[r²SCAN+rVV10] monoclinic Se8 Sr3 in P21/c: ρ = 5.02 g/cm³, signed distance to the hull of all other phases (positive above) = 94 meV per atom, cohesive energy = 3.70 eV/atom